Relaxed structures from a DFT study of the reaction Mg (adatom) + Al (top layer) → Mg (top layer) + Al (adatom) (an adatom's exchange into the top layer) on clean AlAs(110)

They can include metastable forms and reference structures, such as a clean host or a free molecule. Learned potentials proposed many of the starting structures, and made any amorphous part.

A slab (Al30As30H12Mg), relaxed in r2SCAN+rVV10 with the first 24 atoms held:
73
Lattice="12.0183 0 0 0 11.331 0 0 0 25" pbc="T T F"
H 0 0.912 6
H 4.006 0.912 6
H 8.012 0.912 6
H 2.003 3.366 6.041
H 6.009 3.366 6.041
H 10.015 3.366 6.041
H 0 6.578 6
H 4.006 6.578 6
H 8.012 6.578 6
H 2.003 9.031 6.041
H 6.009 9.031 6.041
H 10.015 9.031 6.041
Al 0 0 7.29
Al 4.006 0 7.29
Al 8.012 0 7.29
As 2.003 4.249 7.29
As 6.009 4.249 7.29
As 10.015 4.249 7.29
Al 0 5.665 7.29
Al 4.006 5.665 7.29
Al 8.012 5.665 7.29
As 2.003 9.915 7.29
As 6.009 9.915 7.29
As 10.015 9.915 7.29
As 8.017 1.345 9.319
As 12.015 1.343 9.321
As 4.006 1.362 9.301
Al 1.994 2.767 9.272
Al 6.018 2.766 9.272
Al 10.017 2.765 9.273
As 4.007 7.006 9.313
As 8.016 7.01 9.323
As 12.016 7.011 9.323
Al 2.006 8.418 9.257
Al 6.006 8.418 9.259
Al 10.016 8.424 9.266
As 10.016 4.146 11.316
As 1.991 4.162 11.298
As 6.022 4.161 11.298
Al 4.006 5.57 11.285
Al 8.018 5.588 11.304
Al 12.014 5.589 11.304
As 2.008 9.832 11.281
As 6.007 9.834 11.281
As 10.016 9.813 11.309
Al 8.019 11.249 11.292
Al 12.015 11.247 11.295
Al 4.006 11.269 11.264
As 4.005 1.458 13.212
As 0.023 1.348 13.305
As 7.991 1.35 13.303
As 4.006 6.926 13.297
As 0.013 7.015 13.326
As 8.001 7.017 13.327
Al 2.055 8.392 13.292
Al 5.957 8.394 13.291
Al 10.015 2.763 13.398
Al 1.995 2.861 13.421
Al 6.016 2.86 13.418
Al 10.015 8.416 13.369
Al 4.009 10.986 14.744
Al 0.03 5.144 14.887
Al 7.99 5.14 14.879
Al 8.064 10.846 14.855
Al 11.974 10.844 14.857
Al 4.011 5.487 15.393
As 2.062 9.733 15.427
As 5.955 9.734 15.424
As 10.018 4.001 15.51
As 10.017 9.622 15.547
As 2.012 4.011 15.554
As 6.005 4.012 15.551
Mg 4.013 7.975 16.399

A slab (Al30As30H12Mg), relaxed in r2SCAN+rVV10 with the first 24 atoms held:
73
Lattice="12.0183 0 0 0 11.331 0 0 0 25" pbc="T T F"
H 0 0.912 6
H 4.006 0.912 6
H 8.012 0.912 6
H 2.003 3.366 6.041
H 6.009 3.366 6.041
H 10.015 3.366 6.041
H 0 6.578 6
H 4.006 6.578 6
H 8.012 6.578 6
H 2.003 9.031 6.041
H 6.009 9.031 6.041
H 10.015 9.031 6.041
Al 0 0 7.29
Al 4.006 0 7.29
Al 8.012 0 7.29
As 2.003 4.249 7.29
As 6.009 4.249 7.29
As 10.015 4.249 7.29
Al 0 5.665 7.29
Al 4.006 5.665 7.29
Al 8.012 5.665 7.29
As 2.003 9.915 7.29
As 6.009 9.915 7.29
As 10.015 9.915 7.29
Al 10.019 8.418 9.248
As 0.013 1.34 9.325
As 3.999 1.333 9.325
As 8.006 1.365 9.298
Al 10.028 2.749 9.261
Al 2.011 2.763 9.271
Al 5.987 2.761 9.266
As 0.008 7.014 9.318
As 3.997 7.013 9.323
As 8.014 7.01 9.312
Al 2.005 8.443 9.287
Al 6.005 8.425 9.269
Al 8.023 5.513 11.232
As 10.017 9.863 11.246
As 1.997 4.128 11.322
As 10.038 4.119 11.3
As 5.988 4.162 11.29
Al 0.003 5.563 11.275
Al 3.987 5.589 11.302
As 2.015 9.826 11.342
As 6 9.859 11.284
Al 0.022 11.26 11.315
Al 8.004 11.282 11.266
Al 3.996 11.302 11.354
As 7.991 1.459 13.231
As 8.017 6.948 13.201
Al 9.994 8.392 13.206
As 4.002 7.036 13.31
As 12.008 6.996 13.27
Al 6.046 8.404 13.272
As 4.042 1.345 13.37
As 12.009 1.297 13.376
Al 2.035 2.739 13.412
Al 10.036 2.815 13.432
Al 5.962 2.861 13.409
Al 1.975 8.438 13.425
Al 7.999 10.955 14.726
Al 4.025 5.185 14.878
Al 12.017 5.172 14.868
Al 0.101 10.73 14.903
Mg 3.903 10.83 15.129
Al 8.05 5.447 15.224
As 9.924 9.693 15.364
As 2.011 4.022 15.514
As 10.028 4.031 15.549
As 6.034 4.072 15.543
As 6.206 9.58 15.479
As 1.875 9.412 15.672
Al 8.076 7.94 15.963

A slab (Al30As30H12Mg), relaxed in r2SCAN+rVV10 with the first 24 atoms held:
73
Lattice="12.0183 0 0 0 11.331 0 0 0 25" pbc="T T F"
H 0 0.912 6
H 4.006 0.912 6
H 8.012 0.912 6
H 2.003 3.366 6.041
H 6.009 3.366 6.041
H 10.015 3.366 6.041
H 0 6.578 6
H 4.006 6.578 6
H 8.012 6.578 6
H 2.003 9.031 6.041
H 6.009 9.031 6.041
H 10.015 9.031 6.041
Al 0 0 7.29
Al 4.006 0 7.29
Al 8.012 0 7.29
As 2.003 4.249 7.29
As 6.009 4.249 7.29
As 10.015 4.249 7.29
Al 0 5.665 7.29
Al 4.006 5.665 7.29
Al 8.012 5.665 7.29
As 2.003 9.915 7.29
As 6.009 9.915 7.29
As 10.015 9.915 7.29
Al 2.016 8.41 9.247
Al 10.011 8.398 9.243
As 0 1.376 9.289
As 4.014 1.352 9.322
As 8.005 1.354 9.314
Al 2.019 2.775 9.285
Al 6.006 2.781 9.291
Al 10.004 2.766 9.267
As 0.006 7 9.32
As 4.015 6.995 9.329
As 7.999 7.001 9.328
Al 6.002 8.426 9.267
As 10.017 9.827 11.247
As 1.999 9.869 11.235
Al 12.006 11.271 11.234
As 2.038 4.149 11.334
As 9.99 4.151 11.303
Al 0.009 5.517 11.256
Al 4.019 5.612 11.348
Al 7.989 5.574 11.311
As 6.016 9.836 11.297
Al 4.017 11.275 11.309
Al 8.017 11.252 11.278
As 5.999 4.125 11.362
As 12.016 1.452 13.175
As 0.017 6.966 13.241
Al 2.011 8.414 13.204
Al 10.025 8.378 13.233
As 8.046 1.309 13.311
As 3.992 7.033 13.334
As 8.001 6.995 13.335
Al 5.984 8.41 13.329
As 3.975 1.345 13.351
Al 10.003 2.839 13.423
Al 6.03 2.766 13.494
Al 1.99 2.872 13.495
Al 12.009 11.004 14.714
Al 7.999 5.104 14.9
Al 4.08 10.804 14.861
Al 7.956 10.798 14.858
Mg 4.023 5.181 15.119
Al 0.034 5.319 15.168
As 1.9 9.706 15.384
As 10.118 9.68 15.397
As 10.028 4.042 15.541
As 6.133 3.867 15.627
As 6.017 9.562 15.554
As 1.898 3.911 15.655
Al 0.038 7.88 15.989
